Simulation summary

We ran r2SCAN+rVV10 on monoclinic ordered GeSe0.25Te0.75 (Pm, no. 6) (-1.6% uniaxial strain along [100]) and found that its mh* (harmonic average over directions) is 0.116 m_e, its ΔE vs. the undeformed cell is 1.062 meV atom⁻¹ and its uniaxial stress (+ tensile, − compressive) is -0.741 GPa.